DFT results

Within DFT-r2SCAN, TaRuSb [F-43m] is found to have an αV KT (r2SCAN, 300 K) of 3.27 MPa/K and an abs(mean αL) (r2SCAN, 300 K) of 5.7 ×10⁻⁶ K⁻¹.

AgNa2P [Cmcm, #63] was studied in DFT-r2SCAN, where its αV KT (r2SCAN, 300 K) equals 2.72 MPa/K.

B2BeS4 [I-42m, #121] was studied in DFT-r2SCAN, where its αV KT (r2SCAN, 300 K) equals 1.77 MPa/K and its relaxation strength for thermoelastic damping (TED) at 300 K from r2SCAN equals 4.66 parts per thousand.

Within DFT-r2SCAN, AuH3Mg3Pd2 [Pmmm, #47] is found to have an αV KT (r2SCAN, 300 K) of 5.93 MPa/K.

Al2CaO7Sb2 [R32, #155] was studied in DFT-r2SCAN, where its αV KT (r2SCAN, 300 K) equals 1.23 MPa/K.